First-principles data

tetragonal AgGaAl<sub>2</sub>Sb<sub>2</sub>Te<sub>2</sub> (P-4m2), temperature: 900, bands: hse06, carriers: electrons, doping: 19 | strained cells' stresses (r2SCAN+rVV10) | longitudinal modulus, as AMSET was given it: 83 GPa
hexagonal In<sub>3</sub>O<sub>3</sub>(BO<sub>3</sub>) (P6<sub>3</sub>/m), temperature: 300, carriers: electrons, doping: 19 | r2SCAN | longitudinal modulus, as AMSET was given it: 208 GPa
orthorhombic Ag<sub>2</sub>MgGeTe<sub>4</sub> (Pmn2<sub>1</sub>), temperature: 900, bands: hse06, carriers: holes, doping: 19 | strained cells' stresses (r2SCAN) | longitudinal modulus, as AMSET was given it: 59 GPa
Sr3LaBi3 (P213), temperature: 600, bands: hse06, carriers: electrons, doping: 19 | strained cells' stresses (r2SCAN+rVV10) | longitudinal modulus, as AMSET was given it: 69 GPa
rhombohedral yttrium gold bismuth antimonide Y<sub>3</sub>Au<sub>3</sub>BiSb<sub>3</sub> (R3c), temperature: 300, bands: hse06, carriers: holes, doping: 19 | strained cells' stresses (r2SCAN+rVV10) | longitudinal modulus, as AMSET was given it: 146 GPa
tetragonal indium aluminum antimonide InAl<sub>3</sub>Sb<sub>4</sub> (I-42m), temperature: 600, bands: hse06, carriers: electrons, doping: 19 | strained cells' stresses (r2SCAN) | longitudinal modulus, as AMSET was given it: 92 GPa
rhombohedral LiHfZrIr<sub>2</sub>CuSn<sub>2</sub> (R3m), temperature: 600, bands: hse06, carriers: holes, doping: 19 | strained cells' stresses (r2SCAN+rVV10) | longitudinal modulus, as AMSET was given it: 233 GPa
monoclinic AgIn(SeO<sub>4</sub>)<sub>2</sub> (C2/m) | strained cells' stresses (r2SCAN) | longitudinal modulus, as AMSET was given it: 67 GPa